anisotropic Eliashberg theory in PBEsol gives hexagonal AuTaS2 (P-6m2) a critical temperature within the anisotropic Migdal–Eliashberg formalism of 0.0 K. anisotropic Eliashberg theory in PBEsol gives rhombohedral Ac2BiTe (R-3m) a critical temperature within the anisotropic Migdal–Eliashberg formalism of 0.0 K.